With r2SCAN, we obtain for Sb2RuFeO6 (Cm, #8) (-3% uniaxial strain parallel to [100]) a magnetic moment of 0.6 μB per atom.
With B1WC, we obtain for InGeP (P3m1, #156) (ε_biax = +1.5% in the (0001) plane, all other strains zero) a calculated band gap of 0.6 eV.